Calculated properties

Q: What does r2SCAN give for beryllium substituting for copper in cuprite Cu$_2$O?
A: The Bader charge of the Be atom (defect charge +1) is 1.70 e and the Bader charge of the Be atom (defect charge -1) is 1.69 e.

Task: estimate the transition-state theory on r²SCAN+rVV10 result for the reaction Si-O + H2O → Si-OH + H-O of one molecule with one Si-O bond in Zn$_2$SiO$_4$ in the amorphous state (for cleavage of one typical Si–O bond of length 1.65 Å, Si center bound to 4 O, departing O bound to 1 Si and 2 Zn, angles at O of 117° and 134° to the bond) (remark: not checked against measurements; a learned potential made the glass; other bonds change too; the highest of 2 saddles; includes the molecule's move from another atom, where it may react more easily; rough, as the saddle's unstable mode wasn't resolved; no tunnelling or back reaction).
Answer: log10 of the prefactor in s⁻¹ (including the zero-point term, 25 °C) 12.9, log10 of the prefactor in s⁻¹ (including the zero-point term, 400 °C) 13.0 and log10 of the prefactor in s⁻¹ (including the zero-point term, 900 °C) 13.1

Task: estimate the DD-RSH-CAM result for Y on La's site in hexagonal La2O3 (P-3m1) (remark: this charge state isn't settled).
Answer: distance from the Y atom to its nearest neighbour, O (charge +2) 2.17 Å, displacement of the Y atom from the lattice site (charge +2) 0.34 Å, distance from the Y atom to its nearest neighbour, O (charge 0) 2.23 Å, displacement of the Y atom from the lattice site (charge 0) 0.11 Å, distance from the Y atom to its nearest neighbour, O (charge -2) 2.18 Å and displacement of the Y atom from the lattice site (charge -2) 0.11 Å

Task: estimate the DD-r²SCAN result for Li on Ga's site next to a vacancy of O in β-Ga2O3 (C2/m) (in its lowest form at each charge) (remark: the supercell may bias an open shell's anisotropy; not checked against measurements).
Answer: slope of the formation energy with tensile biaxial strain in the (001) plane (charge +2, Fermi level at the valence band top) -115 meV/% and slope of the formation energy with tensile strain under uniaxial stress along [100] (charge +2, Fermi level at the valence band top) -28 meV/%

Task: estimate the r2SCAN result for an O vacancy near the interface of amorphous Al2O3 on amorphous SiO2 (4.5 Å into the amorphous SiO2 from interface 2, at a site bonded to 2 Si) (remark: one site in one model; not converged with the cell's size; the same calculation in HSE06 missed its lab check).
Answer: effective correlation energy U (charge +1) 0.08 eV

Task: estimate the B3LYP-D4/C-PCM with 12 explicit outer waters result for aqueous [Ga(H2PO4)(H2O)5]²⁺ (octahedral, singlet, ligand bound by 1 phosphoryl O, protonated at phosphoryl O ×2; ligand, in any protonation state: phosphate).
Answer: mean bond length from Ga to the ligand's phosphoryl O 1.938 Å, mean bond length from Ga to water 2.007 Å, number of hydrogen bonds donated to the outer waters 10 and number of hydrogen bonds accepted from the outer waters 2

Task: estimate the scalar-relativistic PBE0 result for the Br + Au system (two neutral atoms in free space) (lowest state found, E(AB) − E(A) − E(B)) (remark: not checked against measurements).
Answer: interaction energy (1.4 Å apart) 34.01 eV, interaction energy (1.5 Å apart) 20.50 eV, interaction energy (1.6 Å apart) 11.71 eV, interaction energy (1.8 Å apart) 2.350 eV, interaction energy (2 Å apart) -1.349 eV and interaction energy (2.2 Å apart) -2.555 eV

Task: estimate the PBEsol result for a freestanding nanowire (growth direction [111], diameter 1.26 nm) of CoAl (Pm-3m, no. 221) (54 atoms/cell, cell formula Al$_{27}$Co$_{27}$) (remark: this method missed its lab check on elements' work functions).
Answer: work function 4.75 eV

Q: What does harmonic transition-state theory on r²SCAN+rVV10//rev-vdW-DF2 give for the formation of CHNH* and H* from CH$_2$NH* on the Mo/N-terminated β-Mo$_2$N(001) slab (remark: the same calculation in rev-vdW-DF2 missed its lab check on barriers)?
A: The log10 of the forward rate constant in s⁻¹ (200 °C) is 9.4, the log10 of the forward rate constant in s⁻¹ (300 °C) is 10.1, the log10 of the forward rate constant in s⁻¹ (400 °C) is 10.6, the log10 of the backward rate constant in s⁻¹ (300 °C, per site at unit coverages) is 8.7 and the log10 of the reaction probability per collision from the gas (300 °C) is 0.0.

Q: What does r²SCAN+rVV10 give for NbCl5 adsorbed on a free monolayer of MoS2 (coverage 0.72 per nm², intact) (remark: not checked against measurements)?
A: The adsorption energy (negative if bound) is -0.46 eV.

Q: What does r²SCAN+rVV10 give for a substrate-free Hf$_{0.5}$Zr$_{0.5}$O$_2$ film 5 cation layers thick, cut parallel to the (111) plane of the monoclinic P21/c crystal (3 H$_2$O adsorbed on each side of the slab per 49 Å² cell, alternating Hf and Zr cation planes) (remark: not checked against measurements)?
A: The surface stress along the cell's 7.29 Å edge (positive if tensile) is 1.76 N/m, the surface stress perpendicular to the cell's 7.29 Å edge (positive if tensile) is -0.35 N/m and the magnitude of the shear surface stress along the cell's 7.29 Å edge is 0.64 N/m.

Q: What does r²SCAN-D4/SMD//B3LYP-D4 give for the aqueous cleavage of the Hf-N bond of Hf(NH2)3-NHHf(NH2)3 (a cluster model of a nitrogen-rich nitride of Hf) by F⁻ (3 additional explicit H₂O, etchant at 1 mol L⁻¹, path starting with binding of the new group at the metal center) (remark: this method missed its lab check; the change with temperature is unreliable; the metal has fewer neighbors than in many solids, so may react far more easily than its film; the metal may hold too few waters; ωB97M-V's barriers on metals are below measured ones; forms with a further bridge, which can be much lower, were left out)?
A: The log10 of the Eyring rate per bond in s⁻¹ (80 °C, 1 mol/L of etchant) is 7.9.

Task: estimate the r²SCAN+rVV10 result for charge-compensated Gd-doped tetragonal Hf$_{0.5}$Zr$_{0.5}$O$_2$ (P42/nmc) with Gd on 12.5% of cation sites and vacancies on 3.12% of O sites (in-plane lattice fixed to the polar phase's (111) plane at 0% biaxial strain, most stable orientation of this phase, one Hf$_{14}$Zr$_{14}$Gd$_4$O$_{62}$ special quasirandom structure) (remark: the tetragonal cell is distorted, and is tetragonal only on average; nearer to cubic than to tetragonal).
Answer: effective coordination number of Gd 7.5, mean bond length of Gd 2.355 Å, effective coordination number of Hf 6.6, mean bond length of Hf 2.134 Å, effective coordination number of Zr 6.9 and mean bond length of Zr 2.168 Å

Q: What does r²SCAN+rVV10 give for one HF molecule in amorphous SiO2 of low density (at one cell's lowest site, centred 2.63 Å from the nearest atom of the undisturbed glass, closest contact H to O 1.71 Å, at rest) (remark: the glass is a bond-switching model)?
A: The harmonic wavenumber of the guest with the glass held still (highest mode) is 3650 cm-1, the harmonic wavenumber of the guest with the glass held still (2nd highest mode) is 700 cm-1, the harmonic wavenumber of the guest with the glass held still (3rd highest mode) is 600 cm-1, the harmonic wavenumber of the guest with the glass held still (4th highest mode) is 170 cm-1, the harmonic wavenumber of the guest with the glass held still (5th highest mode) is 60 cm-1 and the harmonic wavenumber of the guest with the glass held still (6th highest mode) is 40 cm-1.

Task: estimate the B2GP-PLYP-D3(BJ)//ωB97X-D3(BJ) result for the gas-phase dissociative ionization e⁻ + InMe(NEtMe) → In(NEtMe) + CH3⁺ + 2 e⁻ (remark: not checked against measurements).
Answer: thermochemical threshold energy at 0 K 10.44 eV

Task: estimate the r2SCAN result for Al-doped β-Ga$_2$O$_3$ (C2/m, 8.33% of Ga sites substituted, 3.2×10²¹ cm⁻³) (ordered neutral dopants, site CN = 6 (O neighbors), undoped-host lattice (r2SCAN), site sym. m, w/o SOC) (remark: not checked against measurements; another form is close in energy, and other methods may prefer it).
Answer: dopant scattering potential for electrons (rms matrix element times cell volume, between states 0.87 Å⁻¹ apart and 1.74 eV from the band edge) 21 eV Å³

Q: What does PBEsol ΔSCF on HSE06 geometries give for an In atom (bonded to 4 O at 2.08 to 2.16 Å and 1 F at 2.30 Å; bonded to the added F; 0.6 Å into the amorphous Al2O3 from the interface) at an O vacancy with added F (charge +1; 2.3 Å into the amorphous Al2O3 from the interface) in a stack of non-crystalline Al$_2$O$_3$ layer over a non-crystalline InGaZnO$_4$ underlayer (remark: atoms' shifts narrowly missed their lab check; one small model of the interface; the band offset between the layers probably has the wrong sign)?
A: The core-level In 3d binding-energy shift (relative to the mean line inside the amorphous InGaZnO4 without the defect) is 0.53 eV, the initial-state part of the In 3d shift (relative to the mean line inside the amorphous InGaZnO4 without the defect) is 0.33 eV and the final-state (screening) part of the In 3d shift (relative to the mean line inside the amorphous InGaZnO4 without the defect) is 0.20 eV.

Task: estimate the transition-state theory on rev-vdW-DF2//r²SCAN+rVV10 result for methoxo(methyl)bis(methylcyclopentadienyl)hafnium adsorbed on a full inhibitor layer of aniline (bound by aniline + OH* → C6H6N* + H2O; 4.2 per nm²) on a-HfO$_2$ (6.7 OH/nm²) (slab cell with a surface area of 1.19 nm²) (remark: not checked against measurements; one patch of a glass that a learned potential made; with estimated vibrations).
Answer: log10 of the rate constant of molecular desorption in s⁻¹ (150 °C) 11.8

Task: estimate the HSE06 on r²SCAN geometries result for In-site-doped In$_2$O$_3$ (Ia-3) with [Hf]/([Hf] + [In]) = 3.12% (9.5×10²⁰ cm⁻³) (ordered array of neutral impurities, 6 nearest-neighbor O, pure host's r2SCAN lattice, local symmetry 2, spin-orbit coupling neglected) (remark: this method missed its lab check; another form is close in energy, and other methods may prefer it).
Answer: Fermi level above the valence band edge 3.771 eV, rise of the absorption edge 1.197 eV, optical effective mass of the electrons 0.377 m_e and unscreened plasma energy 1.87 eV

Task: estimate the LAK on r²SCAN geometries result for a Zn atom (neighbours O at 1.93, 1.98, 1.99 and 2.04 Å; nearest metal Zn at 3.17 Å; 2.86 Å from the defect) at interstitial H (charge 0; as H on metal; nearest metals Zn at 1.7 Å, Zn at 2.4 Å, Ga at 2.6 Å, Zn at 2.9 Å and Ga at 3.0 Å) in a-GaZnO (Ga:Zn = 1:1) (remark: a learned potential made the glass; the isotropic part lacks core polarization; this form is never the stable one in HSE06).
Answer: isotropic ⁶⁷Zn hyperfine coupling -4.8 MHz, principal ⁶⁷Zn hyperfine value (smallest in size) -4.6 MHz, principal ⁶⁷Zn hyperfine value (middle in size) -4.9 MHz and principal ⁶⁷Zn hyperfine value (largest in size) -5.0 MHz

Task: estimate the LAK on r²SCAN geometries result for a Zn atom (bonded to 4 O; 2.77 Å from the defect) at interstitial H (charge +1; as a hydroxyl; nearest metals Ga at 2.4 Å, Zn at 2.5 Å, Zn at 2.8 Å, Zn at 2.9 Å and Zn at 2.9 Å) in amorphous In-Ga-Zn oxide (In:Ga:Zn = 1:3:2) (remark: such values missed their lab check; a learned potential made the glass).
Answer: quadrupole coupling C_Q of ⁶⁷Zn 25.7 MHz

Q: What does r²SCAN ΔSCF on r²SCAN+rVV10 geometries give for a C atom (bonded to H, 2 C and Zr; one of 5 alike) of intact adsorbed ZrCp(NMe2)3 on bare RuAl(110) (coverage 1.00 per nm²) (remark: not checked against measurements; the hole is probably overscreened in this small cell; a charge-transfer final state, so the main line may lie higher)?
A: The core-level C 1s binding-energy shift (relative to C bonded to H, 2 C and Zr in gaseous ZrCp(NMe2)3, after adding the adsorbate-free surface's work function) is -0.09 eV and the final-state (screening) part of the C 1s shift (relative to C bonded to H, 2 C and Zr in gaseous ZrCp(NMe2)3, after adding the adsorbate-free surface's work function) is -1.59 eV.

Q: What does HISS give for a Si dangling bond (backed by three Si, a centre of the Pb family) near the interface of SiO2 on Si0.75Ge0.25(110) strained to Si (1.0 Å into the Si0.75Ge0.25 from interface 1) (remark: one site in one model; shallow levels aren't counted)?
A: The stable charge with the Fermi level at the VBM of Si0.75Ge0.25 is 0.00 e and the stable charge with the Fermi level at the CBM of Si0.75Ge0.25 is -1 e.

Q: What does r²SCAN+rVV10 give for a surface Ga atom (bonded to 3 As, and to N of the adsorbate; 0.2 Å below the adsorbate-free surface's top heavy atom) beside intact adsorbed SiMe3(NMe2) on clean GaAs(110) (0.74 nm⁻² coverage)?
A: The shortest bond length Ga-As is 2.44 Å, the longest bond length Ga-As is 2.53 Å and the bond length Ga-N (to the adsorbate) is 2.17 Å.

Task: estimate the PBEsol on rescaled r²SCAN geometries result for an excess nitrogen atom in a-Ta$_4$N$_5$ (in equilibrium with ideal N$_2$(g), most favorable site 50% filled, mean across cells) (remark: not checked against measurements; the glass itself settled at a site, which makes this unsure; a most stable site has a host atom moved to another place, and a lower one may have been missed; a learned potential made the glass).
Answer: log10 of the gas pressure in bar (25 °C) -54.4, log10 of the gas pressure in bar (100 °C) -41.6 and log10 of the gas pressure in bar (400 °C) -19.0

Task: estimate the LAK on r²SCAN geometries result for a Ga atom (bonded to 4 O; 3.04 Å from the defect) at an O vacancy holding one H (charge -1; as H on metal; the missing O was bonded to 2 Ga and 1 Zn; nearest metals Ga at 1.3 Å, Ga at 2.0 Å, Zn at 2.1 Å, Ga at 3.1 Å and Ga at 3.3 Å) in a-GaZnO (Ga:Zn = 2:1) (remark: such values missed their lab check; a learned potential made the glass; metals trap two of the electrons, and in HSE06 such forms are almost never as stable as charge +1).
Answer: quadrupole coupling C_Q of ⁷¹Ga -14.2 MHz

Q: What does r2SCAN give for an O atom (bonded to 4 In at 2.19 to 2.29 Å) in amorphous In-Ga-Zn-O (In:Ga:Zn = 4:2:3) (quenched sample no. 1, free of defects) (remark: such values missed their lab check; a learned potential made the glass)?
A: The quadrupole coupling C_Q of ¹⁷O is 1.87 MHz and the field-gradient asymmetry η is 0.68.

Task: estimate the r2SCAN result for a substitutional vanadium atom in Nb (Im-3m, no. 229) (remark: it's magnetic in only some functionals).
Answer: relaxation volume (216-site supercell) -3.5 Å³, distance from the defect atom to the nearest Nb atom 2.83 Å, Bader charge of the V defect atom 0.24 e and local magnetic moment of the V defect atom along the cell's 1.52 μB

Q: What does PBE0-D3(BJ)//ωB97X-D3(BJ) give for the gas-phase ion-pair formation e⁻ + SnHMe3 → SnMe3⁺ + H⁻ + e⁻ (remark: not checked against measurements)?
A: The thermochemical threshold energy at 0 K is 8.83 eV.

Task: estimate the r²SCAN+rVV10 result for a single Mo adatom at a close-packed step on Mo(110) with Ni in every other edge site (remark: the adatom is metastable, as it's lower once it enters or rearranges the surface; the slab's magnetism may be an artefact; the added element's arrangement is assumed).
Answer: energy at the step's foot relative to the terrace -0.640 eV

Q: What does r²SCAN+rVV10 give for an O atom (bonded to 2 Si and Ti of the surface) of reacted NO (split into N (on Si and Ti) and O (on Si and Ti)) on bare C54-TiSi2(001) (coverage 0.64 per nm²) (remark: the thin slab distorts; the surface is metastable, as it has a lower form; other products may be lower)?
A: The shortest bond length O-Si (to the surface) is 1.73 Å, the longest bond length O-Si (to the surface) is 1.77 Å, the bond length O-Ti (to the surface) is 2.19 Å and the height above the adsorbate-free surface's top heavy atom is 0.8 Å.

Task: estimate the ωB97M-V//ωB97X-D3(BJ) result for the gas-phase dissociative ionization e⁻ + SiCl2(NEt2) → SiCl2⁺ + NEt2 + 2 e⁻ (remark: not checked against measurements).
Answer: thermochemical threshold energy at 0 K 11.72 eV